Computed values

formula & functional & remark & result \\
\hline
P63/mmc Ti(0001) on top of Pm-3m MgPd(111) & r2SCAN+rVV10 & - & work of separation W_sep 3.58 J m⁻²; minimum distance across the interface d_min 2.46 Å; Φ(film) − Φ(substrate) 0.278 eV \\
Pm-3m SrMg(110) on top of Pbcn W2C(101) & r2SCAN+rVV10 & - & work of separation W_sep 2.53 J m⁻²; minimum distance across the interface d_min 2.21 Å; Φ(film) − Φ(substrate) -1.36 eV \\
I-43m Li3NbO4(110) on top of F-43m CdS(110) & r2SCAN+rVV10 & - & work of separation W_sep 0.538 J m⁻²; minimum distance across the interface d_min 2.24 Å; interface dipole potential step ΔV -0.866 eV \\
Fm-3m Mg2Sn(110) on top of I4/mmm K2MgH4(001), fit 2 & r2SCAN+rVV10 & - & work of separation W_sep 0.400 J m⁻²; minimum distance across the interface d_min 1.96 Å; interface dipole potential step ΔV 1.98 eV \\
R-3 ZnSnF6(01-12) on Pbam Ca2SnO4(010) & r2SCAN+rVV10 & - & work of separation W_sep 1.31 J m⁻²; minimum distance across the interface d_min 1.88 Å; interface dipole potential step ΔV 3.67 eV \\
P63/mmc SrIn2P2(0001) on top of P21/m HfSe3(001) & r2SCAN+rVV10 & - & work of separation W_sep 0.947 J m⁻²; minimum distance across the interface d_min 2.65 Å; interface dipole potential step ΔV -1.37 eV \\
P63/mmc V2GaC(0001) on Fm-3m TiN(100) & r2SCAN+rVV10 & - & work of separation W_sep 3.03 J m⁻²; minimum distance across the interface d_min 2.04 Å; Φ(film) − Φ(substrate) 1.97 eV \\
P212121 Ag2GeO3(010) on top of P42/mnm MgSb2O6(101) & r2SCAN+rVV10 & - & work of separation W_sep 1.84 J m⁻²; minimum distance across the interface d_min 1.79 Å; interface dipole potential step ΔV -0.0946 eV \\
Pbcn Mo2C(111) on top of Im-3m Mo(110) & r2SCAN+rVV10 & - & work of separation W_sep 4.81 J m⁻²; minimum distance across the interface d_min 2.18 Å; Φ(film) − Φ(substrate) -0.546 eV \\
I-42d CuGaS2(101) on top of Pnma SnSe(100) & r2SCAN+rVV10 & - & work of separation W_sep 0.385 J m⁻²; minimum distance across the interface d_min 2.40 Å; interface dipole potential step ΔV 0.619 eV \\
P4/nmm Ta2Se(001) on top of Fm-3m Cu(111), fit 3 & r2SCAN+rVV10 & - & work of separation W_sep 0.902 J m⁻²; minimum distance across the interface d_min 2.46 Å; Φ(film) − Φ(substrate) -1.07 eV \\
Im-3m Na(110) on top of Pnma ZrGe(001) & r2SCAN+rVV10 & - & work of separation W_sep 1.02 J m⁻²; minimum distance across the interface d_min 2.92 Å; Φ(film) − Φ(substrate) -0.935 eV \\
Fdd2 TiP2S6(110) on top of P63mc CdSe(10-10) & r2SCAN+rVV10 & - & work of separation W_sep 0.214 J m⁻²; minimum distance across the interface d_min 2.56 Å; interface dipole potential step ΔV 0.431 eV \\
Cmce BaB2Se6(001) on top of I-42d CuInS2(110) & r2SCAN+rVV10 & - & work of separation W_sep 0.315 J m⁻²; minimum distance across the interface d_min 2.86 Å; interface dipole potential step ΔV -0.591 eV \\
Im-3 IrP3(110) on top of I-42d CuInS2(110) & r2SCAN+rVV10 & - & work of separation W_sep 1.61 J m⁻²; minimum distance across the interface d_min 2.26 Å; interface dipole potential step ΔV -0.659 eV \\
I41/amd YSi2(103) on top of R-3m Bi(0001), fit 2 & r2SCAN+rVV10 & - & work of separation W_sep 0.578 J m⁻²; minimum distance across the interface d_min 2.73 Å; Φ(film) − Φ(substrate) 0.164 eV \\
Im-3m K(111) on top of Pmn21 Cu3PSe4(010) & r2SCAN+rVV10 & this method failed a lab check: work of separation & work of separation W_sep 1.30 J m⁻² \\
P63/mmc La(0001) on top of Fm-3m Au(100), fit 4 & r2SCAN+rVV10 & - & work of separation W_sep 3.27 J m⁻²; minimum distance across the interface d_min 2.93 Å; Φ(film) − Φ(substrate) -1.78 eV \\
Pm-3m LaZn(110) on R-3m Bi2Te3(0001) & r2SCAN+rVV10 & this method failed a lab check: work of separation & work of separation W_sep 1.59 J m⁻² \\
Fm-3m MgS(100) on top of Cmc21 Cs2Se3(010) & r2SCAN+rVV10 & - & work of separation W_sep 0.353 J m⁻²; minimum distance across the interface d_min 2.85 Å; interface dipole potential step ΔV 1.93 eV \\
I41/amd Sn(100) on top of P-6m2 WN(10-10), fit 3 & r2SCAN+rVV10 & - & work of separation W_sep 0.812 J m⁻²; minimum distance across the interface d_min 2.35 Å; Φ(film) − Φ(substrate) -0.903 eV \\
Fd-3m LaMg2(111) on top of Pnma TiSi(001) & r2SCAN+rVV10 & - & work of separation W_sep 2.36 J m⁻²; minimum distance across the interface d_min 2.69 Å; Φ(film) − Φ(substrate) -0.830 eV \\
Fm-3m Co2FeGa(110) on top of Im-3m W(110) & r2SCAN+rVV10 & - & work of separation W_sep 5.15 J m⁻²; minimum distance across the interface d_min 2.51 Å; Φ(film) − Φ(substrate) -0.255 eV \\
Pbca PdSe2(001) on top of P63/mmc MoTe2(0001) & r2SCAN+rVV10 & - & work of separation W_sep 0.367 J m⁻²; minimum distance across the interface d_min 3.46 Å; interface dipole potential step ΔV 0.159 eV \\
P42/mnm MoO2(101) on top of P63/mmc Hf(10-11) & r2SCAN+rVV10 & - & work of separation W_sep 4.12 J m⁻²; minimum distance across the interface d_min 1.98 Å \\
R3m InSe(0001) on Fm-3m CeO2(111) & r2SCAN+rVV10 & - & work of separation W_sep 0.416 J m⁻²; minimum distance across the interface d_min 3.39 Å; interface dipole potential step ΔV -0.384 eV \\
Fm-3m Co2MnGe(110) on top of Fd-3m LaPt2(110) & r2SCAN+rVV10 & - & work of separation W_sep 2.97 J m⁻²; minimum distance across the interface d_min 2.52 Å; Φ(film) − Φ(substrate) 1.30 eV \\
Pm-3m MgPd(110) on Im-3m W(110), fit 2 & r2SCAN+rVV10 & - & work of separation W_sep 3.64 J m⁻²; minimum distance across the interface d_min 2.65 Å; Φ(film) − Φ(substrate) -0.831 eV \\
P4mm PbTiO3(100) on Fd-3m Ge(110), fit 2 & r2SCAN+rVV10 & - & work of separation W_sep 0.724 J m⁻²; minimum distance across the interface d_min 1.91 Å; interface dipole potential step ΔV -0.255 eV \\
I-4 Cu2ZnSnSe4(001) on top of P4mm PbTiO3(100), fit 2 & r2SCAN+rVV10 & - & work of separation W_sep 1.12 J m⁻²; minimum distance across the interface d_min 2.12 Å; interface dipole potential step ΔV 1.22 eV \\
P42/mnm ZnF2(101) on C2/m Ga2O3(100) & r2SCAN+rVV10 & - & work of separation W_sep 0.874 J m⁻²; minimum distance across the interface d_min 1.93 Å; interface dipole potential step ΔV 0.804 eV \\
Fm-3m TiN(100) on top of I-42d AgGaS2(101) & r2SCAN+rVV10 & this method failed a lab check: work of separation & work of separation W_sep 0.882 J m⁻² \\